Simulation summary

1. trigonal Ba3Sr2Ca4Mg3Si6O24 (P3): r²SCAN splitting of the top two valence bands 0.00 eV
2. BaMg2MnH8 (P-3m1): r²SCAN E_f -0.38 eV per atom